We ran r²SCAN on TiSn3O8 in Immm and found that its mean Sn–neighbor distance (6 nearest neighbors) is 2.060 Å.
We ran r2SCAN+D3(BJ) on Sn3S4Se2 in Cm and found that its mean Sn–neighbor distance (6 nearest neighbors) is 2.617 Å.